DFT results

## CoTaSi (Pnma), partner: Cu(001)
r²SCAN results
r2SCAN work of adhesion to Cu(001): 3.54 J/m2
adhesion-to-cohesion ratio for contact with copper (001) at the r²SCAN level: 1.01

## Nb2CuSi2 (Immm)
r²SCAN results
r2SCAN work of adhesion to Cu(001): 3.31 J/m2
specific interfacial energy in contact with copper (001) using the r2SCAN functional: 0.83 J/m2
adhesion-to-cohesion ratio for contact with copper (001) at the r²SCAN level: 0.95

## W₄VB₃ (Cmcm)
r²SCAN results
r2SCAN work of adhesion to Cu(001): 3.51 J/m2

## Co₂YB₂ (I4/mmm), partner: Cu(001)
r²SCAN results
r2SCAN work of adhesion to Cu(001): 3.07 J/m2
adhesion-to-cohesion ratio for contact with copper (001) at the r²SCAN level: 0.88